First-principles data

DFT-r2SCAN gives LiMgH3 (R3c) a mean electronic relative permittivity of 3.605, a long-wavelength refractive index (mean over directions) of 1.899 and a birefringence (extraordinary less ordinary index) of 0.011.

LDA+U gives Au<sub>2</sub>SrO<sub>2</sub> (I4<sub>1</sub>/amd, no. 141) (remark: doubtful) a mean electronic relative permittivity of 7.585 and a long-wavelength refractive index (mean over directions) of 2.754.